DFT results

formula & symmetry & system & functional & remark & result \\
\hline
cubic Ag1 Co1 & Pm-3m & - & WC & - & density of states within about 0.2 eV of the Fermi level 1.265 states/eV per atom; mean Fermi velocity 3.048 10⁵ m/s; spin polarisation near the Fermi level -73.42 %; largest spin moment on one atom 1.765 μB \\
monoclinic Mg2 O6 Si1 Ti1 & Cm & - & DFT-LDA & doubtful & hole mass (harmonic mean over directions) 3.828 m_e \\
rhombohedral Cu1 Ga1 O2 & R3m & - & WC & - & density of states within about 0.2 eV of the Fermi level 0.371 states/eV per atom; mean Fermi velocity 1.751 10⁵ m/s \\
trigonal Al3 As2 Sb1 & P3m1 & - & DFT-LDA & without LO-TO splitting & top optical phonon 375 cm⁻¹ \\
Y2PdInGe4 & P4/mmm & on the lattice of Y2PdInSn4 & DFT (PBEsol) & - & density of states within about 0.2 eV of the Fermi level 0.556 states/eV per atom \\
hexagonal Mo1 S4 Sn1 & P-6m2 & - & DFT-LDA & - & volume 18.8 Å³ per atom \\
hexagonal Hg1 K1 Sb1 & P6_3/mmc & - & DFT (PBEsol) & - & volume 33.7 Å³ per atom \\
monoclinic Ge3 Si7 V1 W4 & Cm & -3.6% (100) biaxial strain & DFT (PBEsol) & - & density of states within about 0.4 eV of the Fermi level 0.231 states/eV per atom; energy relative to the unstrained cell 64.08 meV/atom; mean in-plane stress, positive in tension -22.32 GPa \\
orthorhombic Fe1 Ir2 Sn3 & Cmmm & - & DFT (PBE) & - & volume 20.0 Å³ per atom \\
In2ScAlN4 & Cm & -2% uniaxial strain along [100] & DFT (PBE) & - & volume 14.1 Å³ per atom \\
monoclinic Al1 As3 Ga2 & Cm & uniaxially strained by -1% along [100] & DFT (PBE) & - & volume 23.7 Å³ per atom \\
cubic Cr1 Ge2 Mn1 & Fm-3m & - & DFT-LDA & - & density of states within about 0.2 eV of the Fermi level 0.842 states/eV per atom; mean Fermi velocity 3.013 10⁵ m/s; spin polarisation near the Fermi level -22.42 %; elastic constant C11 260.5 GPa; elastic constant C12 155.8 GPa; elastic constant C44 23.39 GPa \\